Simulation summary

LiBaP [P-6m2, no. 187], neutral P vacancy, 54-atom simulation cell | HSE06 hybrid DFT (remark: doubtful) | theoretical largest spacing between adjacent energy levels near the Fermi level 0.758 eV
Al2SSe2 [Imm2], neutral S vacancy, 45-atom cell | HSE06 hybrid DFT | theoretical largest spacing between adjacent energy levels near the Fermi level 3.272 eV | theoretical energy gap between occupied and unoccupied states 3.272 eV